First-principles data

Q: What does RPBE give for W self-diffusion along the coincidence interface of W(001) with TiN(001) (coincidence-site match of 8:9 surface cells, θ = 45°, TiN strain -0.2%, -0.2%) (remark: the same calculation in r2SCAN missed its lab check; an idealized interface)?
A: The V_W formation energy is 0.34 eV and the SIA formation energy of W is 0.82 eV.